First-principles data

amorphous InGaZnO4 generated with a cooling rate of 270 K/ps, O atom (bonded to 1 In, 2 Ga and 1 Zn; 3.73 Å from the defect) at interstitial H (charge +1; as a hydroxyl; nearest metals Ga at 2.3 Å, Zn at 2.5 Å, Zn at 2.6 Å, Ga at 2.6 Å and Zn at 2.8 Å) by r2SCAN meta-GGA (remark: not checked against measurements; a learned potential made the glass; includes a lasting rearrangement of the glass; without the cell's charged background, about 0.2 eV higher per unit of positive charge; with the core hole its sign may differ) -> initial-state O 1s core-level shift (CLS) from the mean O binding energy in the defect-free film -0.30 eV, initial-state ΔBE(O 1s) vs. the same atom without the defect 0.04 eV